DFT results

Calculations on an O atom (bonded to 1 In, 1 Ga and 1 Zn; 2.71 Å from the defect) at interstitial H (charge -1; as H on metal; nearest metals Zn at 1.7 Å, In at 1.8 Å, Zn at 2.9 Å, Ga at 3.2 Å and In at 3.4 Å) in a-InGaZnO4 (cooling rate 270 K/ps) with r2SCAN meta-GGA (remark: such values missed their lab check; a learned potential made the glass; usually not the lowest form at this charge; includes a lasting rearrangement of the glass) yield a ¹⁷O quadrupole coupling constant (C_Q) of 4.11 MHz and a quadrupolar asymmetry parameter ηQ of 0.72.